DFT results

LaGeNO2 (Imma, No. 74) by BEEF-vdW => lowest optical-branch frequency at the BZ center (negative for an imaginary mode) 69.87 cm⁻¹